First-principles data

Compound, Symmetry, Functional, Result
orthorhombic HfFeSi2, Pnma, r²SCAN, permittivity at 633 nm (ε1) 14; permittivity at 633 nm (ε2) 32
triclinic C8H11ClN4S, P-1, r2SCAN+rVV10, electron mass (at 12° from [1−1−1]) 5.3 m_e; electron mass (at 11° from [101]) 9.7 m_e
rhombohedral Ti4C3N, R-3m, r²SCAN, "electrons per atom (filled shells, Ti 3d) 2.6; band centre from the Fermi level (filled shells, Ti 3d) -3.66 eV; electrons per atom (filled shells, C 2p) 3.4; band centre from the Fermi level (filled shells, C 2p) -3.49 eV; electrons per atom (filled shells, N 2p) 4.2; band centre from the Fermi level (filled shells, N 2p) -4.91 eV"
tetragonal FeNi15Zn4, P4/mmm, r²SCAN, states at the Fermi level 0.62 per eV per atom